DFT results

When cubic ordered PbTe0.25S0.75 (space group Pm-3m, #221) is calculated with GGA-PBE (remark: doubtful: the cell and its end members may not have kept one structure), the mixing enthalpy with respect to Fm-3m PbS and Fm-3m PbTe is 71.23 meV/atom. We ran GGA-PBEsol on tetragonal ordered PbTe0.5S0.5 (space group P4/mmm, #123) and found that its mixing enthalpy with respect to Fm-3m PbS and Fm-3m PbTe is 86.47 meV/atom. We ran GGA-PBE on cubic ordered PbTe0.75S0.25 (space group Pm-3m, #221) (remark: doubtful: the cell and its end members may not have kept one structure) and found that its mixing enthalpy with respect to Fm-3m PbS and Fm-3m PbTe is 57.69 meV/atom.